| Crystal | Case | Theory | Remark | Electron Schottky barrier height with polarization pointing toward the interface [eV] |
|---|---|---|---|---|
| short-circuited Mo(110)/Pca2_1-Hf$_{0.5}$Zr$_{0.5}$O$_{2}$(001)/Mo(110) heterostructure | 8 cation planes thick, ordered alloy, bcc Mo strained to fit the film, abrupt single-domain model, polarization counted from cubic fluorite, with W in place of all the outermost cations and 1 O added for each outermost cation at its top interface, polarized toward the top interface | r2SCAN+rVV10 | the same calculation in HSE06 missed its lab check | 1.57 |